Calculated properties

1. AgAlTe2 (space group R-3m), neutral Ag-on-Al antisite, 52-atom cell, from the pure elements: DFT-PBE formation energy 0.81 eV
2. Ge2Si (space group F222, #22), neutral Ge monovacancy (next to 4 Si), under -1% of biaxial strain in the (110) plane ({100} on the underlying cubic axes), 30-atom cell: DFT-PBEsol theoretical gap between filled and empty levels 0.000 eV
3. In2Ga4Se3S3 (space group Cm), sheet, 1 layer: DFT (LDA) (remark: doubtful) electron affinity 4.48 eV
4. blue gold (In2Au): DFT-PBEsol density of states within about 0.4 eV of the Fermi level 0.340 states/eV per atom
5. Mo4Se5S3 (space group Cm, #8), 2D slab, 2 layers: r2SCAN+D3(BJ) (remark: doubtful) electron affinity 4.01 eV
6. SnZnSi2O7 (space group C2, #5), Ge substituting for Si, 1 in 6: DFT-PBEsol substitution energy 3.46 eV
7. AlRu (space group R-3m, #166): DFT-PBE lattice constant a 4.248 Å, lattice constant c 5.198 Å, density 7.850 g/cm³, mean distance to the nearest neighbour 2.599 Å, mean distance from Ru to its 8 nearest neighbours 2.601 Å; vs measured: AlRu (CsCl type (B2), Pm-3m): density = 7.87 g/cm³ (theoretical density)
8. Zr2Si(101) slab (space group I4/mcm, #140), 8.2 Å film: vdW-DF-cx work function 3.01 eV
9. rocksalt CaTe (space group Fm-3m, #225), Br substituting for Te, 1 in 16: DFT-PBE substitution energy 0.29 eV
10. rutile GeO2(101) slab (space group P42/mnm, #136), 4.8 Å film: DFT-PBEsol surface energy 1.13 J/m²
11. SnSi4C5 (space group Cm, #8), Sb substituting for Sn, 1 in 5: DFT-PBEsol lattice constant a 10.52 Å, lattice constant b 3.163 Å, lattice constant c 7.778 Å, mean distance from the doped site to its 4 nearest neighbours 2.102 Å, change in volume per atom -0.119 %
12. Al3Pt2 (space group P-3m1, #164), Si substituting for Al (6-fold site), 1 in 18: DFT-PBE substitution energy 0.94 eV